DFT results

At the r²SCAN level, HfV3SiC2 in Cmcm shows a density of states within about 0.4 eV of the Fermi level of 0.570 states/eV per atom.
At the HSE level, MnRu2Ga in R-3m ((10-10) biaxial strain, ε = -1.5%) shows a density of states within about 0.4 eV of the Fermi level of 0.464 states/eV per atom, a largest spin moment on one atom of 3.628 μB, an energy relative to the unstrained cell of 8.584 meV/atom and a mean in-plane stress, positive in tension of -7.137 GPa.
According to LDA, ordered SnS0.2SeTe0.8 in P3m1 ((0001) biaxial strain, ε = -2%) has a density of states within about 0.4 eV of the Fermi level of 0.318 states/eV per atom.
According to r²SCAN, Co2NiIn3 in P4/mmm has a density of states within about 0.4 eV of the Fermi level of 0.571 states/eV per atom, a spin polarisation near the Fermi level of -29.51 % and a largest spin moment on one atom of 1.028 μB.